DFT results

[r2SCAN with HSE06 band edges] diamond-cubic Ge (Fd-3m), substitutional O dopant, optimal growth conditions for doping, O at -2.73 eV and Ge at 0 eV on a chemical-potential scale where the pure elements are 0 (remark: an unsure finite-size correction; not converged with the cell's size; not checked against measurements): formation energy with Fermi level at valence band top (charge -2) = 3.99 eV
[harmonic transition-state theory on RPBE//rev-vdW-DF2] cyclo[C(CHCH3)CHCHCHCH]* + O* → cyclo[C(CHCH2)CHCHCHCH]* + OH* on Rh(211): log10 of the forward rate constant in s⁻¹ (200 °C, per site at unit coverages) = -0.9, log10 of the forward rate constant in s⁻¹ (300 °C, per site at unit coverages) = 1.4, log10 of the forward rate constant in s⁻¹ (400 °C, per site at unit coverages) = 3.0, log10 of the backward rate constant in s⁻¹ (300 °C, per site at unit coverages) = -2.7
[r2SCAN-D4//ωB97X-D3(BJ)] gas-phase dissociative electron attachment e⁻ + EtPO3H2 → PO(OH)2 + C2H5⁻, parent molecule: ethylphosphonic acid (remark: not checked against measurements): thermochemical threshold energy at 0 K = 3.92 eV
[r2SCAN on r2SCAN+rVV10 geometries] amorphous Al2O3, one Ar atom (remark: not checked against measurements; a learned potential made the glass; in some cells the gas only turns or shifts at the saddle, or a lower path may be missing): barrier to permeation (highest point of the easiest path through the glass, relative to the free gas, median over 5 cells) = 5.22 eV
[r2SCAN on HSE06 geometries] diamond cubic Si, defect pair of interstitial H and interstitial C, charge 0, spin 1/2, about C1 symmetry, nucleus: Si with 1 C at 1.89 Å and 3 Si at 2.32 to 2.43 Å, 3.15 Å from the atom with the most spin (remark: the isotropic part lacks core polarization): isotropic ²⁹Si hyperfine coupling a = -55.5 MHz, axial ²⁹Si hyperfine coupling b (A∥ = a + 2b) = -1.51 MHz
[PBEsol ΔSCF on r2SCAN+rVV10 geometries] (101) face of alpha-cristobalite SiO2 carrying 4.9 hydroxyls per square nanometre as single silanols, Sn atom (in Cl3H2HfO3Sn; bonded to 3 O, and to 2 O of the surface) of the adsorbed product of the step Sn-O-H* + HfCl4 → Sn-O-HfCl3* + HCl (earlier: SnCl4 binds at O-H and loses Cl as HCl, then H2O replaces the grafted group's Cl with OH, releasing HCl (three times)), adsorption density 0.61 nm⁻² (remark: its lab check passed, but had no case like this; its calibration, in a metal, may not carry over; the product may have lower forms): core-level Sn 3d5/2 binding energy (from the vacuum level of the adsorbate-free surface, calibrated to one measured line) = 493.52 eV
[harmonic transition-state theory on rev-vdW-DF2] surface reaction Ti(NH)Br(ads) → Ti(HBr)N(ads) on TiN(100) with N/Ti termination (remark: this method missed its lab check on barriers): log10 of the forward rate constant in s⁻¹ (200 °C) = -18.3, log10 of the forward rate constant in s⁻¹ (300 °C) = -12.8, log10 of the forward rate constant in s⁻¹ (400 °C) = -8.9, log10 of the backward rate constant in s⁻¹ (300 °C) = 12.2
[harmonic transition-state theory on r2SCAN+rVV10//rev-vdW-DF2] surface reaction AlI2(ads) + CuCl(ads) → AlClI2(ads) + Cu(ads) on Al-terminated θ-CuAl2(001) (remark: the same calculation in rev-vdW-DF2 missed its lab check on barriers): log10 of the forward rate constant in s⁻¹ (200 °C, per site at unit coverages) = 9.8, log10 of the forward rate constant in s⁻¹ (300 °C, per site at unit coverages) = 10.3, log10 of the forward rate constant in s⁻¹ (400 °C, per site at unit coverages) = 10.7
[rev-vdW-DF2//r2SCAN+rVV10] Ru(0001) (clean surface), inhibitor layer of isopropanol (bound by iPrOH → C3H7O* + ½ H2), 1.57 nm² supercell (remark: r2SCAN+rVV10 missed its lab check on layers' densities and losses): saturation coverage (until sites run out or further molecules gain over 0.8 eV less than the first) = 3.8 molecules per nm²
[HISS] baddeleyite-type HfO2, interstitial Li, overall spin moment 0 μB when the defect charge is +1, 1 μB when it is 0 (remark: one charge is never the lowest (negative U)): mass-weighted displacement ΔQ between the charge states (+1/0) = 2.44 amu^½ Å, largest displacement of an atom between the charge states (+1/0) = 0.20 Å
[PBEsol ΔSCF on r2SCAN+rVV10 geometries] bare Co(0001) slab, surface Co atom (bonded to 9 Co, and to 2 C of the adsorbate; 0.1 Å above the adsorbate-free surface's top heavy atom; one of 2 alike) beside intact adsorbed pyrrole, adsorption density 1.19 nm⁻² (remark: its lab check passed, but had no case like this; about the mean of a spin-split line): core-level Co 2p3/2 binding-energy shift (relative to the substrate's own line) = -0.06 eV
[LDA] Mn-doped tetragonal (P42/nmc) HfO2 with Mn on 9.38% of cation sites and compensating vacancies on 4.69% of O sites, zero pressure, one Hf29Mn3O61 SQS (remark: the same calculation in r2SCAN+rVV10 missed its lab check; the tetragonal cell is distorted, and is tetragonal only on average): mean static permittivity (at fixed strain) = 25.3, lowest principal static permittivity (at fixed strain) = 24.0, middle principal static permittivity (at fixed strain) = 25.0, highest principal static permittivity (at fixed strain) = 26.9